{"formula": "rhombohedral Mg3VRhO6", "sg": "R-3c", "xc": "PBE+U", "heat of formation [eV atom⁻¹]": -2.24}
{"formula": "AgIn", "sg": "R-3m", "xc": "r2SCAN+rVV10", "remark": "doubtful: it includes the strain energy of another functional's geometry", "heat of formation [eV atom⁻¹]": 0.02}
{"formula": "GeBiSbSe4", "case": "nanosheet", "xc": "GGA-PBEsol", "heat of formation [eV atom⁻¹]": -0.25}
{"formula": "tetragonal AgCu2AuSn2", "sg": "I4mm", "xc": "PET-OMat-S (machine-learned potential)", "heat of formation [eV atom⁻¹]": -0.04}
{"formula": "orthorhombic LaWSb3", "sg": "Pbcm", "xc": "SevenNet-l3i5 (machine-learned potential)", "heat of formation [eV atom⁻¹]": -0.37}
{"formula": "monoclinic Al4AsPSb2", "sg": "Pm", "xc": "PBE+D3", "heat of formation [eV atom⁻¹]": -0.34}
{"formula": "hexagonal MoAsBr", "sg": "P-6m2", "xc": "GGA-PBEsol", "remark": "doubtful: it includes the strain energy of another functional's geometry", "heat of formation [eV atom⁻¹]": -0.05}
{"formula": "tetragonal BaCaZr2O6", "sg": "P4/mmm", "xc": "r²SCAN", "heat of formation [eV atom⁻¹]": -3.50}